Crystal & System & Method & Remark & Segregation energy from a substitutional site in bulk NiSi2 (negative if bound) [eV] \\
\hline
S_Si substitution at the CSL Σ5 (210)[001] symmetric tilt boundary in CaF2-structured NiSi$_{2}$ & solute at the most compressed Si site of the GB, 1 atom per 1.30 nm² & r²SCAN & not checked against measurements & -0.08 \\